compound  space group  system  theory  remark  result  experiment
Zn4KP3  No. 166  -  r²SCAN  -  energy above hull 0.0 meV/atom; cohesive energy 2.52 eV/atom; density 4.10 g/cm³  -
Y2Ca3Si3O12  No. 230  -  r²SCAN  -  rms displacement along one axis at 0 K (Ca) 0.049 Å; rms displacement along one axis at 0 K (Y) 0.035 Å; rms displacement along one axis at 0 K (Si) 0.040 Å; rms displacement along one axis at 0 K (O) 0.055 Å  -
Ca4ZnO5  I4  -  r²SCAN  -  elastic constant (C11) 218 GPa; elastic constant (C12) 92.1 GPa; elastic constant (C13) 62.9 GPa; elastic constant (C33) 188 GPa; elastic constant (C44) 73.7 GPa; elastic constant (C66) 69.1 GPa  -
PdAuTeO6  C2/c  -  r²SCAN  -  isochoric specific heat at 298 K 0.320 J/(g K)  -
NaZr2VF11  C2/m  -  HSE  -  electronic permittivity 2.20; refractive index 1.48; birefringence 0.013; reflectance below the gap 0.038; electronic polarisability 14.9 Å³ per formula unit  -
RhScF6  No. 148  -  r²SCAN  -  rms displacement along one axis at 298 K (Sc) 0.078 Å; rms displacement along one axis at 298 K (Rh) 0.070 Å; rms displacement along one axis at 298 K (F) 0.110 Å  -
yttrium orthoscandate (YScO3)  No. 148  -  r²SCAN  -  highest phonon frequency 676 cm-1; highest longitudinal phonon frequency at gamma 676 cm-1; mean phonon frequency 338 cm-1; Debye temperature of the mean phonon frequency 648 K; widest phonon gap 0 cm-1; zero point energy 62.8 meV/atom  -
Cu2SnS2  Pm  -  r²SCAN  without LO-TO splitting  highest zone-center phonon 310 cm⁻¹  -
CuYCaSe3  No. 63  -  r²SCAN  -  strongest infrared line 167 cm-1; strongest infrared line's intensity 596 km/mol; total infrared intensity 1738 km/mol; highest polar longitudinal frequency 243 cm-1  -
SC16 gallium(III) arsenide  No. 205  T/K = 600  r²SCAN  -  median free path (heat carriers) 83 nm; median speed (heat carriers) 2.6 km/s; median lifetime (heat carriers) 33 ps  -
GaAgGeO4  No. 82  -  r²SCAN  -  highest polar longitudinal frequency 850 cm-1  -
CaIn2SnO6  R3  at 300 K  r²SCAN  -  frequency below which heat is carried (50%) 60 cm-1; frequency below which heat is carried (90%) 138 cm-1  -
WC-type zirconium monotelluride  -  conduction-band electrons  r2SCAN + spin-orbit coupling  The undoped crystal's own electrons and holes change the coefficient by 10 μV/K or more up to 10²⁰ per cm³ at 300 K, up to 10²¹ at 600 K and up to 10²¹ at 900 K, and the second set's often at heavier doping and lower temperature too. Those values, of which some even have their sign reversed, hang on the overlap, and on giving electrons and holes the same relaxation time. r2SCAN can close a real gap. HSE06 gives these bands no gap  Seebeck coefficient at 900 K (doping 1e+18 per cm³) 26 μV/K; Seebeck coefficient at 900 K (doping 1e+19 per cm³) 24 μV/K; Seebeck coefficient at 900 K (doping 1e+20 per cm³) 10 μV/K; Seebeck coefficient at 900 K (doping 1e+21 per cm³) -108 μV/K  -
bismuth orthotantalate (BiTaO4)  No. 30  -  r²SCAN  -  static dielectric constant 44.5  BiTaO4 (phase not stated): static permittivity 43.5 (ceramic, at microwave frequency)
Sn4TeS3  Pm  -  r2SCAN and r2SCAN+rVV10  -  highest polar longitudinal frequency 296 cm-1  -
BeZn3O4  No. 121  T/K = 300  r²SCAN  -  cubic forces at classical thermal displacements percent of harmonic 19; four phonon percent of heat carrying phonons scattering 6; tunnelling percent of conductivity 1  -
CdSeO4·H2O  No. 14  conduction-band electrons  r2SCAN + spin-orbit coupling  -  Seebeck coefficient at 300 K (doping 1e+18 per cm³) -387 μV/K; Seebeck coefficient at 300 K (doping 1e+19 per cm³) -198 μV/K; Seebeck coefficient at 300 K (doping 1e+20 per cm³) -61 μV/K  -
iron ditelluride (FeTe2)  No. 205  -  r²SCAN  -  nearest neighbours (Fe–Te) 2.77 Å  -
C15 Cr2Hf  -  -  r²SCAN  -  vibrational free energy (50 K) 33 meV/atom; vibrational free energy (100 K) 30 meV/atom; vibrational free energy (200 K) 14 meV/atom; vibrational free energy (298 K) -14 meV/atom; vibrational free energy (600 K) -140 meV/atom; vibrational free energy (1000 K) -367 meV/atom  -
C6H6N4O3Pb  No. 2  conduction-band electrons  HSE06 + spin-orbit coupling  The electrons are so heavy that they may hop rather than move in bands, which the calculation assumes  Seebeck coefficient at 300 K (doping 1e+18 per cm³) -739 μV/K; Seebeck coefficient at 300 K (doping 1e+19 per cm³) -541 μV/K; Seebeck coefficient at 300 K (doping 1e+20 per cm³) -342 μV/K; Seebeck coefficient at 300 K (doping 1e+21 per cm³) -140 μV/K  -
tetracalcium phosphate (Ca4O(PO4)2)  -  -  r²SCAN  -  largest Pockels coefficient 0.62 pm/V; largest n3r 2.96 pm/V; largest n3r over the permittivity along the field 0.27 pm/V  -
rhombohedral CsGeBr3  R3m  -  r2SCAN+rVV10  -  spontaneous polarisation 19.5 μC/cm²; switching barrier upper bound 9.7 meV/atom; polar well depth upper bound 9.7 meV/atom; ideal switching field upper bound 3.8 MV/cm; non-polar reference's energy above the crystal 9.7 meV/atom  -
ReO3-type tungstic oxide  -  -  r²SCAN  has imaginary modes  most imaginary phonon frequency -302 cm-1; highest phonon frequency 1082 cm-1; highest longitudinal phonon frequency at gamma 930 cm-1  -
AgAuS4  P2/c  -  r²SCAN  -  highest phonon frequency 480 cm-1; highest longitudinal phonon frequency at gamma 480 cm-1; mean phonon frequency 203 cm-1; Debye temperature of the mean phonon frequency 389 K; widest phonon gap 115 cm-1; zero point energy 37.7 meV/atom  -